With optB88-vdW, we obtain for Hf2GaC (R3m) a density of states N(E) averaged over approximately EF ± 0.4 eV of 0.335 states/eV per atom.
Calculations on Cu3Au-type TiIr3 with WC yield a density of states N(E) averaged over approximately EF ± 0.4 eV of 0.739 states/eV per atom.
With DFT (PBEsol), we obtain for a neutral barium monovacancy in BaPtAl2 (Cmcm, orthorhombic) (simulation box of 32 atoms) a density of states N(E) averaged over approximately EF ± 0.4 eV of 0.513 states/eV per atom.
Calculations on substitutional zirconium on the tantalum site (next to 10 Co and 2 Rh) in Ta3RhCo8 (P2/m, monoclinic) (sublattice concentration 1/6) with r²SCAN+SOC yield a density of states N(E) averaged over approximately EF ± 0.4 eV of 0.853 states/eV per atom.
Calculations on Ag4Cu (P4/mmm, tetragonal) with DFT (PBEsol) yield a density of states N(E) averaged over approximately EF ± 0.4 eV of 0.268 states/eV per atom.
Calculations on substitutional copper on the manganese site (next to 7 Al and 5 Mn) in rhombohedral Mn5Al8 (sublattice concentration 1/10) with hybrid DFT (HSE06) yield a density of states N(E) averaged over approximately EF ± 0.4 eV of 0.379 states/eV per atom, a spin polarization ratio near the Fermi energy of -22.36 %, a total spin moment per cell of 32.9 Bohr magnetons and a maximum local spin moment of 4.066 Bohr magnetons.
With DFT (r2SCAN), we obtain for Ga substituting for Ir in Nb3Ir (Pm-3n) (1 in 8) a density of states N(E) averaged over approximately EF ± 0.4 eV of 0.716 states/eV per atom.
Calculations on a neutral aluminum monovacancy (site 2 of 5) in Ni2CuAl5 (R3m, rhombohedral) (simulation box of 32 atoms) with DFT (r2SCAN) yield a density of states N(E) averaged over approximately EF ± 0.4 eV of 0.465 states/eV per atom.